Calculated properties

Formula; Case; Theory; Remark; Result
bare TiN(100) surface; "reaction Ru(cymene)(chd) → Ru(cymene)* + chd* (Ru(cymene)(chd) = (1,3-cyclohexadiene)(p-cymene)ruthenium) at a full inhibitor layer of acetylacetone (enol) (bound by Hacac → C5H7O2* + ½ H2; 3.4 per nm²), 1.78 nm² supercell, gas pressure 10 Pa"; transition-state theory on rev-vdW-DF2//r2SCAN+rVV10; "not checked against measurements; a surface atom is drawn up, over an unknown barrier; from a constrained structure, not a true saddle; its electronic state is in doubt; the final products' energy is unknown; with estimated vibrations"; "log10 of the net rate per site in s⁻¹, ignoring competing reactions (150 °C) -81.1; log10 of the net rate per site in s⁻¹, ignoring competing reactions (250 °C) -66.1; log10 of the net rate per site in s⁻¹, ignoring competing reactions (350 °C) -55.8"
clean amorphous HfO2; "reaction Hf(NMe2)4 → Hf(NMe2)3* + NMe2* (Hf(NMe2)4 = tetrakis(dimethylamido)hafnium) at a full inhibitor layer of butanethiol (bound by BuSH → C4H9S* + H*; 0.8 per nm²), 1.19 nm² supercell, gas pressure 10 Pa"; transition-state theory on optB88-vdW//r2SCAN+rVV10; "not checked against measurements; an unconfirmed saddle; one patch of a glass that a learned potential made; the product can fall back, so it assumes a further step that takes 1 s; with estimated vibrations"; "log10 of the net rate per site in s⁻¹, ignoring competing reactions (150 °C) -9.0; log10 of the net rate per site in s⁻¹, ignoring competing reactions (250 °C) -7.2; log10 of the net rate per site in s⁻¹, ignoring competing reactions (350 °C) -5.9"
amorphous SiO2 with a methylated surface, used as a model of SiOCH, having 2.8 Si-CH3 and 1.4 OH per square nanometer; reaction OH* + PhPO3H2 → C6H6O3P* + H2O (PhPO3H2 = phenylphosphonic acid), 1.45 nm² supercell, gas pressure 10 Pa; transition-state theory on optB88-vdW//r2SCAN+rVV10; "r2SCAN+rVV10 missed its lab check on sticking probabilities; a higher saddle may lie on the way; one patch of a glass that a learned potential made; the slab may have a lower form"; "log10 of the net rate per site in s⁻¹, ignoring competing reactions (150 °C) -0.9; log10 of the net rate per site in s⁻¹, ignoring competing reactions (250 °C) 1.2; log10 of the net rate per site in s⁻¹, ignoring competing reactions (350 °C) 0.7; log10 of the net rate per site in s⁻¹, ignoring competing reactions (450 °C) 0.3"
Mo(110), with half a layer of O in threefold hollows (2×1); "reaction [C6H6N]* + MoO2Cl2 → Cl* + [C6H6N]MoO2Cl at a full inhibitor layer of aniline (bound by aniline → C6H6N* + ½ H2; 3.9 per nm²), less one molecule per cell,, 1.82 nm² cell, gas at 10 Pa"; transition-state theory on optB88-vdW//r2SCAN+rVV10; "not checked against measurements; a lower path may exist; from a constrained structure, not a true saddle; the top may be a constrained point on the way into the layer; with estimated vibrations"; "log10 of the net rate per site in s⁻¹, ignoring competing reactions (250 °C) -3.5; log10 of the net rate per site in s⁻¹, ignoring competing reactions (400 °C) 0.8; log10 of the net rate per site in s⁻¹, ignoring competing reactions (550 °C) 1.2"
amorphous Al2O3 with 7.2 OH/nm²; "reaction O-[C10H23Si]* + MoO2Cl2 → O-MoOCl2(O[C10H23Si])* at a full inhibitor layer of (dimethylamino)dimethyl(octyl)silane (bound by SiMe2(nOct)(NMe2) + H* → SiC10H23* + C2H7N; 2.7 per nm²), 1.11 nm² supercell, gas pressure 10 Pa"; transition-state theory on ωB97M-V//r2SCAN+rVV10; "not checked against measurements; an unconfirmed saddle; one patch of a glass that a learned potential made; the product can fall back, so it assumes a further step that takes 1 s; the slab has a lower form; with estimated vibrations"; "log10 of the net rate per site in s⁻¹, ignoring competing reactions (250 °C) -8.8; log10 of the net rate per site in s⁻¹, ignoring competing reactions (400 °C) -7.9; log10 of the net rate per site in s⁻¹, ignoring competing reactions (550 °C) -9.1"
clean (110) surface of tungsten; "reaction [C5H14NSi]* + ZrCp(NMe2)3 → NMe2* + [C5H14NSi]Zr(C5H5)(NMe2)2* (ZrCp(NMe2)3 = (cyclopentadienyl)tris(dimethylamido)zirconium) at a full inhibitor layer of (dimethylamino)trimethylsilane (bound by SiMe3(NMe2) → SiC5H14N* + ½ H2; 2.0 per nm²), 1.48 nm² supercell, gas pressure 10 Pa"; transition-state theory on r2SCAN+rVV10; "not checked against measurements; from a constrained structure, not a true saddle; the final products' energy is unknown; with estimated vibrations"; "log10 of the net rate per site in s⁻¹, ignoring competing reactions (150 °C) -34.4; log10 of the net rate per site in s⁻¹, ignoring competing reactions (250 °C) -29.2; log10 of the net rate per site in s⁻¹, ignoring competing reactions (350 °C) -25.6"
clean (111) surface of platinum; "reaction Hf(MeCp)2Me(OMe) → C14H19HfO* + H* (by C-H scission; Hf(MeCp)2Me(OMe) = methoxo(methyl)bis(methylcyclopentadienyl)hafnium), 1.07 nm² supercell, gas pressure 10 Pa"; transition-state theory on rev-vdW-DF2//r2SCAN+rVV10; "this method missed its lab check on sticking probabilities; assumes that the H is carried off; its electronic state is in doubt; with estimated vibrations"; "log10 of the net rate per site in s⁻¹, ignoring competing reactions (150 °C) 2.9; log10 of the net rate per site in s⁻¹, ignoring competing reactions (250 °C) 4.0; log10 of the net rate per site in s⁻¹, ignoring competing reactions (350 °C) 3.9; log10 of the net rate per site in s⁻¹, ignoring competing reactions (450 °C) 3.5"
OH-terminated a-MoO3 (4.1 OH/nm²) as a model for molybdenum native oxide; "reaction O-H* + MoO2Cl2 → O-MoO2Cl* + HCl at a full inhibitor layer of pyridine (bound by pyridine → C5H4N* + H*; 2.0 per nm²), less one molecule per cell,, 1.46 nm² supercell, gas pressure 10 Pa"; transition-state theory on rev-vdW-DF2//r2SCAN+rVV10; "not checked against measurements; a lower path may exist; a structure isn't fully relaxed; from a constrained structure, not a true saddle; its electronic state is in doubt; one patch of a glass that a learned potential made; the constraint may raise the top; with estimated vibrations"; "log10 of the net rate per site in s⁻¹, ignoring competing reactions (250 °C) -1.8; log10 of the net rate per site in s⁻¹, ignoring competing reactions (400 °C) -1.7; log10 of the net rate per site in s⁻¹, ignoring competing reactions (550 °C) -1.5"
Si(110):H with one Si–H bond per top-layer atom; reaction Si-H* + MoO2Cl2 → Si-MoO2Cl* + HCl, 1.25 nm² supercell, gas pressure 10 Pa; transition-state theory on optB88-vdW//r2SCAN+rVV10; "r2SCAN+rVV10 missed its lab check on sticking probabilities; a higher saddle may lie on the way; a spin crossing wasn't calculated; an unconfirmed saddle; from a constrained structure, not a true saddle; the product isn't quite the equation's"; "log10 of the net rate per site in s⁻¹, ignoring competing reactions (150 °C) -15.9; log10 of the net rate per site in s⁻¹, ignoring competing reactions (250 °C) -12.8; log10 of the net rate per site in s⁻¹, ignoring competing reactions (350 °C) -10.7; log10 of the net rate per site in s⁻¹, ignoring competing reactions (450 °C) -9.2"
bare Cu(111); "reaction HfCp(OMe)3 → Hf(C5H5)(OMe)2* + OMe* (HfCp(OMe)3 = (cyclopentadienyl)trimethoxohafnium) at a full inhibitor layer of aniline (bound by aniline → C6H6N* + ½ H2; 5.4 per nm²), 1.48 nm² cell, gas at 10 Pa"; transition-state theory on rev-vdW-DF2//r2SCAN+rVV10; "not checked against measurements; a structure isn't fully relaxed; a surface atom is drawn up, over an unknown barrier; from a constrained structure, not a true saddle; the final products' energy is unknown; with estimated vibrations"; "log10 of the net rate per site in s⁻¹, ignoring competing reactions (150 °C) -36.4; log10 of the net rate per site in s⁻¹, ignoring competing reactions (250 °C) -30.2; log10 of the net rate per site in s⁻¹, ignoring competing reactions (350 °C) -26.0"
hydroxylated m-ZrO2(-111) surface (4.5 bridging OH/nm²); "reaction O-H* + MoCl5 → O-MoCl4* + HCl at a full inhibitor layer of ethanol (bound by EtOH + OH* → C2H5O* + H2O; 4.5 per nm²), less one molecule per cell,, 1.33 nm² supercell, gas pressure 10 Pa"; transition-state theory on HSE06-D3(BJ)//r2SCAN+rVV10; "not checked against measurements; with estimated vibrations"; "log10 of the net rate per site in s⁻¹, ignoring competing reactions (250 °C) 4.1; log10 of the net rate per site in s⁻¹, ignoring competing reactions (400 °C) 4.1; log10 of the net rate per site in s⁻¹, ignoring competing reactions (550 °C) 4.0"
wurtzite CoO(0001) with 5.7 bridging OH per nm² (a model of cobalt's native oxide); "reaction O-[C6H11]* + HfCl4 → O-HfCl3* + [C6H11]Cl* at a full inhibitor layer of 3-hexyne (bound by hexyne + H* → C6H11*; 2.8 per nm²), less one molecule per cell,, 1.40 nm² cell, gas at 10 Pa"; transition-state theory on optB88-vdW//r2SCAN+rVV10; "not checked against measurements; an unconfirmed saddle; other bonds change too; the product can fall back, so it assumes a further step that takes 1 s; this method nearly closes the oxide's gap; with estimated vibrations"; "log10 of the net rate per site in s⁻¹, ignoring competing reactions (150 °C) -20.8; log10 of the net rate per site in s⁻¹, ignoring competing reactions (250 °C) -14.4; log10 of the net rate per site in s⁻¹, ignoring competing reactions (350 °C) -11.0"
amorphous WO3 with 4.1 OH/nm² (model of the native oxide on W); "reaction C4H10O3P* + H2 → BuPO3H2 + H* at a full inhibitor layer of butylphosphonic acid (bound by BuPO3H2 + OH* → PC4H10O3* + H2O; 1.4 per nm²), 1.46 nm² supercell, gas pressure 10 Pa"; transition-state theory on r2SCAN+rVV10; "this method missed its lab check on layers' densities and losses; a lower path may exist; one patch of a glass that a learned potential made; other bonds change too"; "log10 of the net rate per site in s⁻¹, ignoring competing reactions (150 °C) -23.5; log10 of the net rate per site in s⁻¹, ignoring competing reactions (250 °C) -18.6; log10 of the net rate per site in s⁻¹, ignoring competing reactions (350 °C) -15.2; log10 of the net rate per site in s⁻¹, ignoring competing reactions (450 °C) -12.8"
clean (0001) surface of ruthenium; "reaction Si(OH)(OtBu)3 → Si(OH)(OtBu)2* + OtBu* (Si(OH)(OtBu)3 = tris(tert-butoxy)(hydroxy)silane) at a full inhibitor layer of aniline (bound by aniline → C6H6N* + ½ H2; 1.9 per nm²), 1.57 nm² supercell, gas pressure 10 Pa"; transition-state theory on optB88-vdW//r2SCAN+rVV10; "not checked against measurements; from a constrained structure, not a true saddle; the final products' energy is unknown; the inhibitors move aside, over an unknown barrier; with estimated vibrations"; "log10 of the net rate per site in s⁻¹, ignoring competing reactions (150 °C) -31.7; log10 of the net rate per site in s⁻¹, ignoring competing reactions (250 °C) -23.8; log10 of the net rate per site in s⁻¹, ignoring competing reactions (350 °C) -20.3"
bare WC(0001), ending in W; reaction Mo(CO)6 → Mo(CO)5* + CO*, 0.88 nm² cell, gas at 10 Pa; transition-state theory on rev-vdW-DF2//r2SCAN+rVV10; "this method missed its lab check on sticking probabilities; a lower path may exist; with estimated vibrations"; "log10 of the net rate per site in s⁻¹, ignoring competing reactions (150 °C) -39.5; log10 of the net rate per site in s⁻¹, ignoring competing reactions (250 °C) -29.3; log10 of the net rate per site in s⁻¹, ignoring competing reactions (350 °C) -22.4; log10 of the net rate per site in s⁻¹, ignoring competing reactions (450 °C) -17.4"
amorphous Si3N4 with 4.3 NH2 and 4.3 NH per 100 Å² of surface; "reaction C2H2N3* + H2O → triazole + OH* at a full inhibitor layer of 1,2,4-triazole (bound by triazole + NH2* → C2H2N3* + NH3; 3.4 per nm²), 1.16 nm² supercell, gas pressure 10 Pa"; transition-state theory on rev-vdW-DF2//r2SCAN+rVV10; "r2SCAN+rVV10 missed its lab check on layers' densities and losses; a higher saddle may lie on the way; a lower path may exist; its edge-sharing tetrahedra may be unusually reactive; one patch of a glass that a learned potential made; the loss may only thin the layer; the slab has a lower form"; "log10 of the net rate per site in s⁻¹, ignoring competing reactions (150 °C) -18.3; log10 of the net rate per site in s⁻¹, ignoring competing reactions (250 °C) -14.8; log10 of the net rate per site in s⁻¹, ignoring competing reactions (350 °C) -12.4; log10 of the net rate per site in s⁻¹, ignoring competing reactions (450 °C) -10.7"